Calculated properties

PW91 predicts that a 2D sheet of GeSe (germanium selenide) (+3% in-plane biaxial strain) has a conduction band minimum below the vacuum level of 3.67 eV.

PBE gives Sn$_{2}$Si$_{5}$C$_{2}$Ge$_{5}$ (R3m) (ε_[0001] = -2%, uniaxial) a cell volume per atom of 20.1 Å^3/atom.

LDA predicts that NbReS$_{2}$Se$_{2}$ (P3m1) has a cell volume per atom of 18.4 Å^3/atom.

PBEsol gives SnPbS4 (I-4) a formation enthalpy of -0.14 eV/atom.

PBEsol predicts that IrTe$_{2}$ (iridium ditelluride) (C2/m) (+2% (001) biaxial strain, out-of-plane dimension fixed) has a density of states within about 0.2 eV of the Fermi energy of 0.212 states/eV per atom, a strain-induced change in total energy of 15.78 meV per atom and a mean biaxial stress (tension positive) of 5.134 GPa.

PBEsol predicts that Rb$_{2}$SnBr$_{4}$Cl$_{2}$ (I4/mmm) has a cell volume per atom of 31.9 Å^3/atom.

PBE predicts that Sn2GeSeTe2 (P-3m1) (+2.4% shear strain between [0001] and [1-100]) has a strain-induced change in total energy of 2.539 meV per atom and a shearing stress (τ) of 1.167 GPa.

HSEsol predicts that ordered Ge$_{0.75}$Si$_{0.25}$ (P$\bar{6}$m2) (ε_[0001] = +3%, uniaxial) has a calculated energy gap of 0.56 eV.

r2SCAN predicts that In2AsP (P-4m2) has a density of states within about 0.2 eV of the Fermi energy of 0.374 states/eV per atom and an average v$_{F}$ of 10.00 10⁵ m/s.

PBEsol predicts that Sr2AlNbO6 (P4/mmm) (remark: doubtful) has an electron effective mass of 0.40 mₑ.

r2SCAN+D3(BJ) gives Al$_{2}$Ge$_{4}$O$_{11}$ (P$\bar{1}$) a largest O–ligand distance in the first coordination shell of 1.941 Å.

PET-OMat-S (machine-learned potential) predicts that a sheet of SnS (remark: without LO-TO splitting) has a top zone-centre optical mode of 293 cm⁻¹.

HSE06@PBE gives K4ZnBiAs (R3m) (-0.5% biaxial strain in the (10-10) plane) a calculated minimum vertical band gap of 1.007 eV.

LDA predicts that Al$_{3}$P$_{2}$As (P3m1) has a calculated energy gap of 1.24 eV.

HSE06 predicts that ordered Cd$_{0.5}$Zn$_{0.5}$O (Cmmm) (at the lattice parameters of MgZnO$_{2}$) has a calculated minimum vertical band gap of 1.605 eV.

PET-OMat-S (machine-learned potential) gives TiBiSc2O6 (R3) a Hill shear modulus of 45.43 GPa, a Hill Young's modulus E$_{H}$ of 122.2 GPa, a C11 of 226.0 GPa, a C12 of 125.6 GPa, a C13 of 100.5 GPa and a C33 of 135.7 GPa.